- tetragonal ordered Hf0.75Zr0.25O2 (P-4m2, No. 115), (001)-plane biaxial strain: -3%, cell clamped out of plane: GGA-PBE m_e* 1.08 m_0